Simulation summary

Calculations on monoclinic Cl3CsIIn2Tl (space group Pm) with HISS yield a calculated bandgap of 3.27 eV.

Calculations on monoclinic C12H20CoN2O12 (space group C2/m) (at 1.5 gigapascals) with vdW-DF-C09 yield a magnetic moment per atom of 0.06 μB/atom.